{"compound": "bixbyite In2O3", "space_group": "Ia-3", "system": "Ti on In's site next to a vacancy of In, charge -1, spin 1/2, on the In site with 6 O at a mean 2.18 Å and the In site with 6 O at a mean 2.19 Å, about C1 symmetry, nucleus: In with 6 O at 2.10 to 2.27 Å, 2.27 Å from the atom with the most spin", "method": "r²SCAN on HSE06 geometries", "remark": "this charge is never the stable one", "quadrupolar coupling constant CQ of ¹¹⁵In [MHz]": -97.8, "Voronoi spin population of the atom [electrons]": -0.006}